| formula | symmetry | system | functional | remark | result |
|---|---|---|---|---|---|
| AlCuSe4Sn | I-4, tetragonal | - | DFT-HSE06 | without LO-TO splitting | ω_max(Γ) 351 cm⁻¹ |
| Al6AsBN6 | R3m, rhombohedral | - | DFT-PBEsol | - | cell volume per atom 11.2 Å³ per atom |
| PdPt | C2/m | - | HSE12s | - | cell volume per atom 14.9 Å³ per atom |
| La2RuSe | P4/mmm, tetragonal | - | DFT-PBEsol | - | density of states within about 0.2 eV of the Fermi energy 0.497 states/eV per atom; arithmetic mean of the Voigt and Reuss shear moduli 31.10 GPa; aggregate Young's modulus Y (VRH) 82.01 GPa; elastic constant C11 100.1 GPa; elastic constant C12 79.97 GPa; elastic constant C13 36.50 GPa |
| BiCa2OSbSr2 | I4mm, tetragonal | -1% uniaxial strain along [001] | DFT-r2SCAN | without LO-TO splitting | ω_max(Γ) 300 cm⁻¹ |
| Al2LaPt3 | P6/mmm, hexagonal | - | PET-OMat-S (machine-learned potential) | - | cell volume per atom 18.5 Å³ per atom |
| Ag3Al2Au3GaY3 | Imm2, orthorhombic | +2.4% uniaxial strain along [001] | DFT-r2SCAN | - | cell volume per atom 19.6 Å³ per atom |
| GePb2S2Se | I4/mmm, tetragonal | - | DFT-r2SCAN | - | calculated smallest direct gap 0.636 eV |
| Ti3ZnN2 | P63/mmc | - | DFT-PBEsol | without LO-TO splitting | ω_max(Γ) 611 cm⁻¹ |
| InLaZn3 | I4mm, tetragonal | - | DFT-r2SCAN | - | formation energy per atom -0.42 eV/atom |
| Mg2Cd3S5 | R3m | at 1 GPa | DFT-r2SCAN | - | static k value 7.6 |
| CoCu2In2 | P3m1, trigonal | - | DFT-r2SCAN | doubtful | cell volume per atom 16.4 Å³ per atom |